Calculated properties

When a surface O atom (bonded to H, and to Si of the adsorbate; 2.1 Å above the adsorbate-free surface's top heavy atom) beside reacted SiH3 (split into Si (on Ir and O), OH (with O from the slab, with no bond to the surface) and 2 × H (on Ir)) on Ir(111) with a quarter monolayer of O adsorbed at fcc hollows in a (2×2) pattern (coverage = 0.98/nm2) is calculated with PBEsol ΔSCF on r2SCAN+rVV10 geometries (remark: its lab check passed, but had no case like this; other products may be lower), the O 1s core-electron binding energy (CEBE) from E_F on a scale anchored to one measured line is 532.52 eV.

When bis(dimethylamino)dimethylsilane adsorbed on a-Ta₂O₅ (4.7 OH/nm²) (in-plane cell area 1.27 nm²) is calculated with optB88-vdW//r2SCAN+rVV10 (remark: not checked against measurements; one patch of a glass that a learned potential made; the slab has a lower form), the adsorption energy for molecular (undissociated) adsorption, negative if favourable is -1.51 eV.

When the formation of the HfCl₂⁺/F⁻ ion pair in electron collisions with free HfFCl₂ molecules is calculated with r2SCAN-D4//ωB97X-D3(BJ) (remark: not checked against measurements), the thermochemical threshold at 0 K is 11.08 eV.

We ran r2SCAN+rVV10 on antipolar orthorhombic (Pbca) Hf0.5Zr0.5O2 with Nd on 12.5% of the cation sites and compensating vacancies on 3.12% of the O sites (stress-free, one quasi-random Hf14Zr14Nd4O62 cell) and found that its V/N_cation is 34.59 Å^3.